First-principles data

According to r2SCAN+D3(BJ), Mg6TeS5 (space group Pm) (remark: doubtful: it includes the strain energy of another functional's geometry) has an alloy formation enthalpy from the R3m parent compounds MgS and MgTe of 35.89 meV atom⁻¹.